Calculated properties

subsurface interstitial F under the Ni-terminated δ-Ni2Si(100) surface, axes b < a < c, 1.9 F atoms/nm², most stable site 2.15 to 4.3 Å deep / rev-vdW-DF2 (remark: metastable, as a structure with a displaced host atom lies lower) / lowest of three vibrational eigenfrequencies with only the F atom free to move: 217 cm⁻¹ / wavenumber ν̃ of the second highest of three localised fluorine vibrations in a static lattice: 300 cm⁻¹ / frequency ν of the stiffest of the three localized F modes with the host held fixed: 425 cm⁻¹